Simulation summary

| Compound | System | Functional | Remark | Length of the shortest silicon–nitrogen bond [angstrom] | Largest bonded Si–N distance [angstrom] |
|---|---|---|---|---|---|
| bare (10-10) β-Si3N4 | surface Si atom (bonded to 3 N; 0.1 Å below the adsorbate-free surface's top heavy atom; one of 2 alike) beside reacted SiH4 (split into SiH3 (on N) and H (on Si)), coverage 0.76 per nm² | r2SCAN+rVV10 | other products may be lower | 1.63 | 1.67 |